formula	symmetry	theory	remark	formation energy [eV/atom]
Li2Zn2InSb	R3m	MACE-MPA-0 (machine-learned potential)	-	-0.22
Mg2Sn2HfO8	C2/m	PBE	-	-2.28
AgTe	Fm-3m	MACE-MPA-0 (machine-learned potential)	-	-0.03
ZrSi5C3Ge3	P3m1	PBE	doubtful: it includes the strain energy of another functional's geometry	0.22
PdNiCu2Sn4	P-3m1	PBEsol	-	-0.26
KBiGe2O6	I-42m, #121	PBEsol	-	-1.56
ReSeTe	P-6m2, #187	rev-vdW-DF2	-	0.09
Sn3C	P3m1, #156	vdW-DF	-	0.57
TbFe2SnO6	Amm2	PBE+U	-	-2.15
Mg3HgSTe3	Pmm2	PBEsol	-	-0.71
W4S7Te	P3m1, #156	PBE+D3(BJ)	-	-0.81
SnSiS4	C2, #5	MACE-MPA-0 (machine-learned potential)	-	-0.41